{"formula": "ordered Sn0.5Si0.5O2", "sg": "Cmmm, no. 65", "case": "ε_biax = -0.5% in the (001) plane", "xc": "HSE06", "calculated band gap [eV]": 4.11}
{"formula": "ordered Zr0.5Ti0.5Sn", "sg": "Pmn21, no. 31", "case": "ε_biax = -0.75% in the (010) plane", "xc": "r²SCAN", "calculated band gap [eV]": 0.00}
{"formula": "Lu4Ti3O12", "sg": "R-3, no. 148", "case": "ε_biax = -3% in the (0001) plane", "xc": "optB88-vdW", "calculated band gap [eV]": 3.13}
{"formula": "Ta2CSi", "sg": "Pmc21, no. 26", "xc": "optB88-vdW", "calculated band gap [eV]": 0.00}